## Pd2NiAu3Sn6(110) slab (C2/m, No. 12), 8.1 Å film
optB86b-vdW results
calculated E_gap: 0.00 eV

## BaPtGa3, (100) film, about 11 Å thick
HSE12s results
E_vac − EF: 3.61 eV

## Ga3PAs2(010) slab (Cmc2_1, No. 36), 10.2 Å film
PBEsol+D3(BJ) results
ionization potential (IP): 4.93 eV

## magnesium sesquicarbide(100) slab (Pnnm, No. 58), 7.9 Å film
TASK results
ionization potential (IP): 4.42 eV